First-principles data

Calculations on the (10-14) surface of AgNi(SO4)2 (R-3) (ending in O over O and O) with DFT-r2SCAN yield a tensile surface stress averaged over directions of 0.0 N/m.
Calculations on the (110) surface of ScTiN2 (P4/mmm) (ending in ScTiN2 over ScTiN2) with DFT-r2SCAN yield a tensile surface stress averaged over directions of 3.4 N/m.
Calculations on the (1 0 0) facet of tetragonal SrPt2Sb2 (P4/nmm, tetragonal) (SrPt2Sb2-terminated, with SrPt2Sb2 beneath) with DFT-r2SCAN yield a tensile surface stress averaged over directions of 1.9 N/m.
Calculations on the (001) surface of Rh2TeO6 (P42/mnm) (ending in half a plane of TeO2 over RhO2) with DFT-r2SCAN yield a tensile surface stress averaged over directions of 1.5 N/m.
With DFT-r2SCAN, we obtain for the (101) surface of ThCr2Si2-type BaCo2As2 (I4/mmm) (ending in As over Co) a tensile surface stress averaged over directions of 0.2 N/m.
With DFT-r2SCAN, we obtain for the (1 0 1) facet of tetragonal Ba3GaO5 (I4/mcm, tetragonal) (terminated by a half-occupied layer of O, with Ba beneath) a tensile surface stress averaged over directions of 0.1 N/m.
With DFT-r2SCAN, we obtain for the (1 1 0) facet of cubic NbNi4Rh (F-43m, cubic) (terminated by a half-occupied layer of Ni, with NbNi2Rh beneath) a tensile surface stress averaged over directions of 1.8 N/m.
Calculations on the (1 1 0) facet of monoclinic calcium dioxide (C2/c, monoclinic) (CaO-terminated, with 2 O beneath) with DFT-r2SCAN yield a tensile surface stress averaged over directions of 0.6 N/m.
Calculations on the (0 0 1) facet of tetragonal NdFe2Si2 (I4/mmm, tetragonal) (terminated by a half-occupied layer of Nd, with Si beneath) with DFT-r2SCAN yield a tensile surface stress averaged over directions of 1.9 N/m.
With DFT-r2SCAN, we obtain for the (1 0 0) facet of α-argentic fluoride (terminated by a half-occupied layer of Ag, with F beneath) a tensile surface stress averaged over directions of -1.0 N/m.
With DFT-r2SCAN, we obtain for the (0 1 0) facet of orthorhombic BaRh2Ge4S6 (Pbca, orthorhombic) (terminated by a half-occupied layer of Ba, with S beneath) a tensile surface stress averaged over directions of -0.3 N/m.
Calculations on the (1 0 1) facet of tetragonal TiGeSb (P4/nmm, tetragonal) (Sb-terminated, with Ge beneath) with DFT-r2SCAN yield a tensile surface stress averaged over directions of 1.6 N/m.
Calculations on the (0 0 1) facet of monoclinic Ba2SrSnSe4 (P2/m, monoclinic) (terminated by a half-occupied layer of BaSn, with 2 Se beneath) with r²SCAN+rVV10 yield a tensile surface stress averaged over directions of 0.1 N/m.
Calculations on the (1 0 1) facet of tetragonal PdPt2 (I4/mmm, tetragonal) (terminated by a half-occupied layer of Pd, with Pt beneath) with DFT-r2SCAN yield a tensile surface stress averaged over directions of 1.7 N/m.
With DFT-r2SCAN, we obtain for the (0 0 1) facet of tetragonal MnCo2Ga3 (P4/mmm, tetragonal) (terminated by a half-occupied layer of Mn, with Ga beneath) a tensile surface stress averaged over directions of -0.5 N/m.
Calculations on the (1 0 0) facet of monoclinic Ba3Ge2N2 (P2_1/m, monoclinic) (Ge-terminated, with Ba beneath) with r²SCAN+rVV10 yield a tensile surface stress averaged over directions of 0.0 N/m.
Calculations on the (1 0 0) facet of orthorhombic MnSn3 (Cmce, orthorhombic) (terminated by 2 Sn, with Mn beneath) with DFT-r2SCAN yield a tensile surface stress averaged over directions of -0.3 N/m.
With DFT-r2SCAN, we obtain for the (01-12) surface of SrCa2LaAu4 (R-3m) (ending in half a plane of Ca over 2 Au) a tensile surface stress averaged over directions of 0.5 N/m.
With r²SCAN+rVV10, we obtain for the (1 1 -1) facet of triclinic C14H26Cu2N4O10 (P-1, triclinic) (terminated by H (out of HO), with O (out of HO) and H2O beneath) a tensile surface stress averaged over directions of 0.3 N/m.
Calculations on the (001) surface of AgOF (P-1) (ending in half a plane of O over half a plane of O and Ag) with DFT-r2SCAN yield a tensile surface stress averaged over directions of 0.6 N/m.
Calculations on the (001) surface of EuCr2As2 (I4/mmm) (ending in half a plane of Eu over As) with DFT-r2SCAN yield a tensile surface stress averaged over directions of 0.4 N/m.
Calculations on the (1 1 0) facet of tetragonal Nb3Ga2 (P4/mbm, tetragonal) (terminated by a half-occupied layer of Nb2Ga2, with Ga beneath) with DFT-r2SCAN yield a tensile surface stress averaged over directions of 2.3 N/m.
With DFT-r2SCAN, we obtain for the (1 0 1) facet of tetragonal La3SnO2 (I4/mmm, tetragonal) (terminated by a half-occupied layer of Sn, with La beneath) a tensile surface stress averaged over directions of 1.7 N/m.
Calculations on the (100) surface of BaAgAuBi2 (P21/m) (ending in Bi over AgBi) with r²SCAN+rVV10 yield a tensile surface stress averaged over directions of 1.7 N/m.
With DFT-r2SCAN, we obtain for the (010) surface of Ni3PdSi4 (Pmm2) (ending in half a plane of PdSi over NiSi) a tensile surface stress averaged over directions of 1.3 N/m.
Calculations on the (2 0 -1) facet of β-V4As3 (terminated by a half-occupied layer of V, with VAs beneath) with DFT-r2SCAN yield a tensile surface stress averaged over directions of 0.5 N/m.
With DFT-r2SCAN, we obtain for the (0 1 0) facet of monoclinic Y3Co2Ge4 (C2/m, monoclinic) (Y3Co2Ge4-terminated, with Y3Co2Ge4 beneath) a tensile surface stress averaged over directions of 1.4 N/m.
Calculations on the (0 0 1) facet of tetragonal TbAg2Si2 (I4/mmm, tetragonal) (terminated by a half-occupied layer of Ag, with Si beneath) with DFT-r2SCAN yield a tensile surface stress averaged over directions of 0.0 N/m.
Calculations on the (11-20) facet of rhombohedral Zn4Se3S (R3m, rhombohedral) (Zn4Se3S-terminated, with Zn4Se3S beneath) with DFT-r2SCAN yield a tensile surface stress averaged over directions of 0.3 N/m.
With DFT-r2SCAN, we obtain for the (11-20) facet of rhombohedral AgIrF6 (R-3, rhombohedral) (F-terminated, with F beneath) a tensile surface stress averaged over directions of 0.2 N/m.
Calculations on the (0 1 -1) facet of triclinic C18H10Cl8CuF4N2S2 (P-1, triclinic) (H-terminated, with Cl beneath) with r²SCAN+rVV10 yield a tensile surface stress averaged over directions of 0.1 N/m.
With r²SCAN+rVV10, we obtain for the (0 1 3) facet of orthorhombic DySBr (Pmmn, orthorhombic) (Br-terminated, with a half-occupied layer of S, Dy and Br beneath) (remark: 4f levels left out) a tensile surface stress averaged over directions of 0.0 N/m.